Calculated properties

When neutral V_In (11-fold site) in Co2In3 [P-3m1] (supercell of 30 atoms) is calculated with PBEsol (remark: doubtful), the net spin moment of the cell is 5.324 μB.